Simulation summary

| compound | symmetry | functional | formation energy [eV per atom] |
|---|---|---|---|
| intermetallic Co4GaAlSn2 | Pmmm | PET-OMat-S (machine-learned potential) | -0.11 |
| HfAu2Al | Fm-3m | DFT (PBEsol) | -0.54 |
| Cd3Se2Te | C2 | r2SCAN meta-GGA | -0.59 |
| intermetallic NbVW2 | Fm-3m | MACE-MPA-0 (machine-learned potential) | -0.02 |